Computed values

polar orthorhombic (Pca21) ZrO2 with Ti on 6.25% of the cation sites, clamped to the polar phase's (111) plane at 0% biaxial strain, in its own lowest orientation, one quasi-random Zr30Ti2O64 cell; r2SCAN+rVV10; mean net Bader charge of Ti: 2.35 e; mean net Bader charge of Zr: 2.69 e; mean net Bader charge of O: -1.33 e
titanium-doped Hf0.5Zr0.5O2 in the polar Pca2_1 phase, Ti on 6.25% of cation sites, coherent with the (001) plane of the polar phase at +1% biaxial strain, in its own most stable orientation, one SQS supercell (Hf15Zr15Ti2O64); r2SCAN+rVV10; mean net Bader charge of Ti: 2.36 e; mean net Bader charge of Hf: 2.73 e; mean net Bader charge of Zr: 2.69 e; mean net Bader charge of O: -1.34 e
titanium-doped HfO2 in the polar Pca2_1 phase, Ti on 6.25% of cation sites, (111) layer biaxially strained by -1%, one Hf30Ti2O64 quasirandom cell, no configurational averaging; r2SCAN+rVV10; mean net Bader charge of Ti: 2.36 e; mean net Bader charge of Hf: 2.73 e; mean net Bader charge of O: -1.35 e